1. Si substituting for Co at the Σ9 (221)[1-10] symmetric tilt grain boundary in fluorite CoSi2, Co-site substitution 0.6 Å off the boundary plane, one antisite per 1.27 nm² of boundary: DFT-r2SCAN (remark: not checked against measurements) solute binding energy relative to a substitutional site in bulk CoSi2, negative if bound -0.01 eV